Computed values

crystal	symmetry	system	theory	result
VW	Pm-3m	(210) surface	r²SCAN	work function 4.23 eV
Cs3Sb2Br9 (cesium antimony bromide)	P-3m1, #164	-	r²SCAN+rVV10	magnetic moment per atom 0.00 μB per atom
VMn4FeC2	P-1	double counting: fixed, bands: pbesol, kelvin: 600	PBEsol+DMFT at 600 K with a fixed double counting, paramagnetic	charge gap of the paramagnetic DMFT solution 0.0 eV; m*/m_band (DMFT) 2.36; electronic specific heat coefficient γ per formula unit from dynamical mean-field theory 56.6 mJ/(mol K²); largest screened local moment along one axis from paramagnetic DMFT 1.54 μB; maximum instantaneous local moment along a single axis (DMFT) 2.55 μB
TiN2O6	P1, #1	-	r²SCAN+U+rVV10	crystallographic density Dx 2.37 g cm⁻³; formation energy ΔEcp relative to the most competing phases 33 meV atom⁻¹